Relaxed structures from a DFT study of a free-standing 1.11 nm thick (001) film of Al3Hf (I4/mmm); D022 structure, 5 atomic layers, both faces Al-terminated

They can include metastable forms, forms that only their symmetry keeps from distorting, and reference structures, such as a clean host or a free molecule. Many lattices were held, and may come from another functional.

A bulk crystal (Al3Hf), relaxed in r2SCAN with the lattice free:
{"group": "I4/mmm", "cell": {"a": 3.919, "c": 8.849}, "sites": [["Al", "2b", 0, 0, 0.5], ["Al", "4d", 0, 0.5, 0.25], ["Hf", "2a", 0, 0, 0]]}

A bulk crystal (Al3Hf), relaxed in PBEsol with the lattice free:
{"group": "I4/mmm", "cell": {"a": 3.915, "c": 8.841}, "sites": [["Al", "2b", 0, 0, 0.5], ["Al", "4d", 0, 0.5, 0.25], ["Hf", "2a", 0, 0, 0]]}

A bulk crystal (Al3Hf), relaxed in RPBE with the lattice free:
{"group": "I4/mmm", "cell": {"a": 3.973, "c": 8.962}, "sites": [["Al", "2b", 0, 0, 0.5], ["Al", "4d", 0, 0.5, 0.25], ["Hf", "2a", 0, 0, 0]]}

A film (8 Al and 2 Hf atoms), relaxed in PBEsol:
10
Lattice="3.919 0 0 0 3.919 0 0 0 23.8" pbc="T T F"
Al 1.959 0 7.6
Al 0 1.959 7.6
Hf 1.959 1.959 9.69
Al 0 0 9.768
Al 1.959 0 11.9
Al 0 1.959 11.9
Al 1.959 1.959 14.032
Hf 0 0 14.11
Al 1.959 0 16.2
Al 0 1.959 16.2

A film (8 Al and 2 Hf atoms), relaxed in r2SCAN:
10
Lattice="3.919 0 0 0 3.919 0 0 0 23.8" pbc="T T F"
Al 1.959 0 7.6
Al 0 1.959 7.6
Hf 1.959 1.959 9.69
Al 0 0 9.768
Al 1.959 0 11.9
Al 0 1.959 11.9
Al 1.959 1.959 14.032
Hf 0 0 14.11
Al 1.959 0 16.2
Al 0 1.959 16.2
